First-principles data

formula, case, functional, remark, result
the reaction N2* → 2 N* on N/Ti-terminated TiN(100), -, harmonic transition-state theory on optB88-vdW//rev-vdW-DF2, the same calculation in rev-vdW-DF2 missed its lab check on barriers; a much lower path may exist, "log10 of the forward rate constant in s⁻¹ (200 °C) -26.4; log10 of the forward rate constant in s⁻¹ (300 °C) -19.9; log10 of the forward rate constant in s⁻¹ (400 °C) -15.2; log10 of the backward rate constant in s⁻¹ (300 °C, per site at unit coverages) 4.5; log10 of the reaction probability per collision from the gas (300 °C) -30.6"
*Ta(NH2)F5 → *Ta(HF)(NH)F4 on ε-TaN(10-11) (N-terminated), -, harmonic transition-state theory on optB88-vdW//rev-vdW-DF2, "the same calculation in rev-vdW-DF2 missed its lab check on barriers; a bond is so stretched that an adsorbate may be little more than its pieces; the barrier may be far too high, as the path may not begin at the reactant's lowest pose; only an estimate, as no saddle converged", log10 of the forward rate constant in s⁻¹ (200 °C) 0.2; log10 of the forward rate constant in s⁻¹ (300 °C) 2.5; log10 of the forward rate constant in s⁻¹ (400 °C) 4.0; log10 of the backward rate constant in s⁻¹ (300 °C) 6.3
CH2C(O)O* + O* → CHC(O)O* + OH* step on the (211) surface of Ir, -, harmonic transition-state theory on r2SCAN+rVV10//rev-vdW-DF2, the same calculation in rev-vdW-DF2 missed its lab check on barriers, "log10 of the forward rate constant in s⁻¹ (200 °C, per site at unit coverages) -5.1; log10 of the forward rate constant in s⁻¹ (300 °C, per site at unit coverages) -2.0; log10 of the forward rate constant in s⁻¹ (400 °C, per site at unit coverages) 0.2; log10 of the backward rate constant in s⁻¹ (300 °C, per site at unit coverages) -2.2"
reaction Ru(acac)2(CO)2* → Ru(acac)2(CO)* + CO* on Ru(0001) precovered with 5.7 NH per nm², "1.59 nm² cell, acac: acetylacetonate", harmonic transition-state theory on r2SCAN+rVV10//rev-vdW-DF2, "the same calculation in rev-vdW-DF2 missed its lab check on clean surfaces' barriers; may be too fast, as any rise to the separated fragments isn't counted", log10 of the forward rate constant in s⁻¹ (200 °C) 10.8; log10 of the forward rate constant in s⁻¹ (300 °C) 11.1; log10 of the forward rate constant in s⁻¹ (400 °C) 11.3
breakdown of HCOOH already adsorbed on copper (111) into HCO* and OH*, -, harmonic transition-state theory on r2SCAN+rVV10//rev-vdW-DF2, the same calculation in rev-vdW-DF2 missed its lab check on barriers, "log10 of the forward rate constant in s⁻¹ (200 °C) 0.3; log10 of the forward rate constant in s⁻¹ (300 °C) 2.3; log10 of the forward rate constant in s⁻¹ (400 °C) 3.8; log10 of the backward rate constant in s⁻¹ (300 °C, per site at unit coverages) 7.1; log10 of the reaction probability per collision from the gas (300 °C) -8.4"
fragmentation of adsorbed Ta(C2H4)I4 into TaI4 and C2H4 adspecies on Al-terminated Al3Ta(110), -, harmonic transition-state theory on optB88-vdW//rev-vdW-DF2, the same calculation in rev-vdW-DF2 missed its lab check on barriers, "log10 of the forward rate constant in s⁻¹ (200 °C) 10.2; log10 of the forward rate constant in s⁻¹ (300 °C) 10.6; log10 of the forward rate constant in s⁻¹ (400 °C) 11.0; log10 of the backward rate constant in s⁻¹ (300 °C, per site at unit coverages) 2.6"
dissociation of adsorbed MoO((CH3)3CN) into adsorbed MoO and adsorbed (CH3)3CN on Mo(111), -, harmonic transition-state theory on RPBE//rev-vdW-DF2, -, "log10 of the forward rate constant in s⁻¹ (200 °C) 0.6; log10 of the forward rate constant in s⁻¹ (300 °C) 2.7; log10 of the forward rate constant in s⁻¹ (400 °C) 4.2; log10 of the backward rate constant in s⁻¹ (300 °C, per site at unit coverages) 8.4"
"cleavage of bromine from surface-bound SiBr2CH3, with SiBrCH3 and Br both staying adsorbed, on TaSi2(10-12) terminated by silicon", -, harmonic transition-state theory on r2SCAN+rVV10//rev-vdW-DF2, the same calculation in rev-vdW-DF2 missed its lab check on barriers, "log10 of the forward rate constant in s⁻¹ (200 °C) 12.1; log10 of the forward rate constant in s⁻¹ (300 °C) 12.2; log10 of the forward rate constant in s⁻¹ (400 °C) 12.2; log10 of the backward rate constant in s⁻¹ (300 °C, per site at unit coverages) 7.9"
reaction Ir(acac)(CO)2* → Ir(acac)(CO)* + CO* on Si-terminated IrSi(011) (axes b < a < c), acac: acetylacetonate, harmonic transition-state theory on r2SCAN+rVV10//rev-vdW-DF2, the same calculation in rev-vdW-DF2 missed its lab check on barriers; the saddle has no imaginary mode on a rigid slab, "log10 of the forward rate constant in s⁻¹ (200 °C) 6.5; log10 of the forward rate constant in s⁻¹ (300 °C) 7.6; log10 of the forward rate constant in s⁻¹ (400 °C) 8.5; log10 of the backward rate constant in s⁻¹ (300 °C, per site at unit coverages) -0.8; log10 of the reaction probability per collision from the gas (300 °C) 0.0"
elementary step SiI2CH3* → CH3* + SiI2* over the Si termination of C49-TiSi2(021) indexed with a < c < b, -, harmonic transition-state theory on rev-vdW-DF2, this method missed its lab check on barriers; further bonds break past the saddle, log10 of the forward rate constant in s⁻¹ (200 °C) -2.7; log10 of the forward rate constant in s⁻¹ (300 °C) 0.0; log10 of the forward rate constant in s⁻¹ (400 °C) 1.9
ring ligand loss from adsorbed Ru(cyclo[CCHCHCHCH]) to give Ru* and cyclo[CCHCHCHCH]* on the Al termination of RuAl(100), -, harmonic transition-state theory on r2SCAN+rVV10//rev-vdW-DF2, the same calculation in rev-vdW-DF2 missed its lab check on barriers; DFT didn't follow the whole path, "log10 of the forward rate constant in s⁻¹ (200 °C) -3.4; log10 of the forward rate constant in s⁻¹ (300 °C) -0.4; log10 of the forward rate constant in s⁻¹ (400 °C) 1.6; log10 of the backward rate constant in s⁻¹ (300 °C, per site at unit coverages) 9.1"
"cleavage of hydrogen from surface-bound SiHCl2, with SiCl2 and H both staying adsorbed, on NbSi2(10-12) terminated by silicon", -, harmonic transition-state theory on RPBE//rev-vdW-DF2, -, "log10 of the forward rate constant in s⁻¹ (200 °C) 10.6; log10 of the forward rate constant in s⁻¹ (300 °C) 11.1; log10 of the forward rate constant in s⁻¹ (400 °C) 11.5; log10 of the backward rate constant in s⁻¹ (300 °C, per site at unit coverages) 8.3"
reaction Mo(Cp)* + H* → Mo* + CpH* on Si-terminated Mo3Si(110), -, harmonic transition-state theory on RPBE//rev-vdW-DF2, "a lower minimum lies just before the saddle; only an estimate, as no saddle converged", "log10 of the forward rate constant in s⁻¹ (200 °C, per site at unit coverages) -15.9; log10 of the forward rate constant in s⁻¹ (300 °C, per site at unit coverages) -10.7; log10 of the forward rate constant in s⁻¹ (400 °C, per site at unit coverages) -7.1"
elementary step *HI → *H + *I on the Si-terminated tetragonal WSi2(112) surface, -, harmonic transition-state theory on rev-vdW-DF2, this method missed its lab check on barriers, "log10 of the forward rate constant in s⁻¹ (200 °C) 12.7; log10 of the forward rate constant in s⁻¹ (300 °C) 12.6; log10 of the forward rate constant in s⁻¹ (400 °C) 12.6; log10 of the backward rate constant in s⁻¹ (300 °C, per site at unit coverages) -2.6; log10 of the reaction probability per collision from the gas (300 °C) -0.1"
elementary step COH* + * → OH* + C* on W(110), -, harmonic transition-state theory on rev-vdW-DF2, this method missed its lab check on barriers, "log10 of the forward rate constant in s⁻¹ (200 °C) 5.1; log10 of the forward rate constant in s⁻¹ (300 °C) 6.4; log10 of the forward rate constant in s⁻¹ (400 °C) 7.3; log10 of the backward rate constant in s⁻¹ (300 °C, per site at unit coverages) -4.2"
Ni(CO)2* dissociation into Ni(CO)* and CO* on the Al/Ni-terminated NiAl(110) surface, -, harmonic transition-state theory on rev-vdW-DF2, this method missed its lab check on barriers, "log10 of the forward rate constant in s⁻¹ (200 °C) 7.2; log10 of the forward rate constant in s⁻¹ (300 °C) 8.2; log10 of the forward rate constant in s⁻¹ (400 °C) 8.9; log10 of the backward rate constant in s⁻¹ (300 °C, per site at unit coverages) 11.1"
the reaction CHC* → C2* + H* on Pt(111), -, harmonic transition-state theory on rev-vdW-DF2, this method missed its lab check on barriers, "log10 of the forward rate constant in s⁻¹ (200 °C) -1.7; log10 of the forward rate constant in s⁻¹ (300 °C) 1.0; log10 of the forward rate constant in s⁻¹ (400 °C) 2.8; log10 of the backward rate constant in s⁻¹ (300 °C, per site at unit coverages) 7.0"
"*CH2C → *CHC + *H on CO*-precovered Rh(111), 6.0 CO* nm⁻²", slab cell with a surface area of 1.01 nm², harmonic transition-state theory on RPBE//rev-vdW-DF2, -, "log10 of the forward rate constant in s⁻¹ (200 °C) -0.6; log10 of the forward rate constant in s⁻¹ (300 °C) 1.8; log10 of the forward rate constant in s⁻¹ (400 °C) 3.5; log10 of the backward rate constant in s⁻¹ (300 °C, per site at unit coverages) 5.5"
reaction Ti(N(CH3)2)2Cl* + AlH(CH3)2Cl* → TiH(N(CH3)2)2Cl* + Al(CH3)2Cl* on Al-terminated Al3Ti(110), -, harmonic transition-state theory on RPBE//rev-vdW-DF2, "only an estimate, as no saddle converged", "log10 of the forward rate constant in s⁻¹ (200 °C, per site at unit coverages) 4.8; log10 of the forward rate constant in s⁻¹ (300 °C, per site at unit coverages) 6.0; log10 of the forward rate constant in s⁻¹ (400 °C, per site at unit coverages) 7.0"
reaction NH* + O* → OH* + N* on Si-terminated MnP-type RhSi(011) (axes b < a < c), -, harmonic transition-state theory on RPBE//rev-vdW-DF2, a lower minimum lies just before the saddle, "log10 of the forward rate constant in s⁻¹ (200 °C, per site at unit coverages) 13.0; log10 of the forward rate constant in s⁻¹ (300 °C, per site at unit coverages) 13.1; log10 of the forward rate constant in s⁻¹ (400 °C, per site at unit coverages) 13.1"
SiCl2F_ads → SiCl2_ads + F_ads on silicon-terminated tetragonal MoSi2(112), -, harmonic transition-state theory on rev-vdW-DF2, this method missed its lab check on barriers; the saddle has no imaginary mode on a rigid slab, "log10 of the forward rate constant in s⁻¹ (200 °C) 7.8; log10 of the forward rate constant in s⁻¹ (300 °C) 8.5; log10 of the forward rate constant in s⁻¹ (400 °C) 9.1; log10 of the backward rate constant in s⁻¹ (300 °C, per site at unit coverages) 6.8"
reaction Cu(dmap)2* → Cu(CH3N(CH3)CH2CH(CH2)O)(dmap)* + H* on Al-terminated θ-CuAl2(001) precovered with 3.8 CH3 per nm², "1.83 nm² cell, dmap: 1-dimethylamino-2-propoxide", harmonic transition-state theory on optB88-vdW//rev-vdW-DF2, "the same calculation in rev-vdW-DF2 missed its lab check on clean surfaces' barriers; the surface itself rearranges; the layer rearranges into a higher form than its reference, and a lower one may exist; the search may have missed a lower arrangement of the layer; may be too fast, as any rise to the separated fragments isn't counted", "log10 of the forward rate constant in s⁻¹ (200 °C) -1.7; log10 of the forward rate constant in s⁻¹ (300 °C) 0.8; log10 of the forward rate constant in s⁻¹ (400 °C) 2.6; log10 of the reaction probability per collision from the gas (300 °C, if the layer doesn't block it) 0.0"
the reaction SiN(CH3)2* + H* → HN(CH3)2* + Si* on Ru/Si-terminated CsCl-type RuSi(110), -, harmonic transition-state theory on r2SCAN+rVV10//rev-vdW-DF2, "the same calculation in rev-vdW-DF2 missed its lab check on barriers; the saddle is only one stage's, and another may be higher; DFT didn't follow the whole path", "log10 of the forward rate constant in s⁻¹ (200 °C, per site at unit coverages) -5.8; log10 of the forward rate constant in s⁻¹ (300 °C, per site at unit coverages) -2.6; log10 of the forward rate constant in s⁻¹ (400 °C, per site at unit coverages) -0.4; log10 of the backward rate constant in s⁻¹ (300 °C, per site at unit coverages) 4.9"
BHOC(CH3)(CHC(CH3)(O))(a) → BOC(CH3)(CHC(CH3)(O))(a) + H(a) on cobalt(0001), -, harmonic transition-state theory on r2SCAN+rVV10//rev-vdW-DF2, the same calculation in rev-vdW-DF2 missed its lab check on barriers, "log10 of the forward rate constant in s⁻¹ (200 °C) 8.2; log10 of the forward rate constant in s⁻¹ (300 °C) 9.2; log10 of the forward rate constant in s⁻¹ (400 °C) 9.9; log10 of the backward rate constant in s⁻¹ (300 °C, per site at unit coverages) 8.8"